Calculated properties

r²SCAN+D4 predicts that AsI7Sc6Te7 in P321, no. 150 has a net magnetic moment μ of 0.0 μ_B/atom.